1. Cs2PdSe2 [Immm]: r²SCAN+D3(BJ) mean electronic relative permittivity 5.800, long-wavelength refractive index (mean over directions) 2.408
2. CuLi4NI2 [Immm]: AK13 mean electronic relative permittivity 3.948, long-wavelength refractive index (mean over directions) 1.987
3. ZnSrBaF6 [Imm2]: GAM mean electronic relative permittivity 2.404, long-wavelength refractive index (mean over directions) 1.550
4. Cs2CaH2F2 [I4/mmm]: LDA mean electronic relative permittivity 2.901, long-wavelength refractive index (mean over directions) 1.703, birefringence (extraordinary less ordinary index) -0.011
5. Ra2AsPH2 [Pm]: r²SCAN+D3(BJ) (remark: doubtful) mean electronic relative permittivity 5.783, long-wavelength refractive index (mean over directions) 2.405
6. Cs6OTe2 [P-3m1]: AK13 mean electronic relative permittivity 3.460, long-wavelength refractive index (mean over directions) 1.860, birefringence (extraordinary less ordinary index) -0.017
7. hexagonal InYO3 [P63cm]: r²SCAN mean electronic relative permittivity 4.053, long-wavelength refractive index (mean over directions) 2.013, birefringence (extraordinary less ordinary index) 0.028
8. Al5C3N [P63mc], -3% biaxial strain in the (10-10) plane: r²SCAN+D3(BJ)-ATM mean electronic relative permittivity 6.412, long-wavelength refractive index (mean over directions) 2.532